Calculated properties

1. amorphous SiO2 with 4.1 OH per nm², carrying the product of O-H* + Mo(C6H6)2 → O-Mo(C6H6)(C6H6·H)*, reaction Mo(C6H6)(C6H6·H)* + H2 → MoH(C6H6)(C6H6·H)* + H* (with that H on an atom that held the fragment, and then MoC12H14 leaves to the gas), 1.45 nm² surface unit cell, gas-phase pressure of 10 Pa: transition-state theory on r2SCAN+rVV10 (remark: not checked against measurements; one patch of a glass that a learned potential made; the precursor's own reaction is doubtful; the slab has a lower form; with estimated vibrations) Arrhenius activation energy of desorption of the gaseous product (250 °C) 1.28 eV, log10 of the prefactor of desorption of the gaseous product in s⁻¹ (250 °C) 19.3, log10 of the rate constant of desorption of the gaseous product in s⁻¹ (250 °C) 6.9
2. amorphous Al2O3 with 7.2 OH per nm², reaction triazole* → triazole at a full inhibitor layer of 1,2,4-triazole (bound by triazole + OH* → C2H2N3* + H2O; 2.7 per nm²), 1.11 nm² cell: transition-state theory on optB88-vdW//r2SCAN+rVV10 (remark: r2SCAN+rVV10 missed its lab check on layers' densities and losses; one patch of a glass that a learned potential made; the slab has a lower form) Arrhenius activation energy of desorption of the gaseous product (250 °C) 1.21 eV, log10 of the rate constant of desorption of the gaseous product in s⁻¹ (250 °C) 6.2
3. β-Si3N4(0001) with 6.0 OH/nm² and 6.0 NH/nm², reaction O-H* + Ru(EtCp)2 → O-Ru(EtCp)* + EtCpH (Ru(EtCp)2 = bis(ethylcyclopentadienyl)ruthenium) at a full inhibitor layer of (dimethylamino)trimethylsilane (bound by SiMe3(NMe2) + H* → SiC3H9* + C2H7N; 2.0 per nm²), less one molecule per cell,, 1.50 nm² surface unit cell, gas-phase pressure of 10 Pa: transition-state theory on HSE06-D3(BJ)//r2SCAN+rVV10 (remark: not checked against measurements; the slab has a lower form; with estimated vibrations) Arrhenius activation energy of desorption of the gaseous product (250 °C) 1.40 eV, log10 of the rate constant of desorption of the gaseous product in s⁻¹ (250 °C) 6.2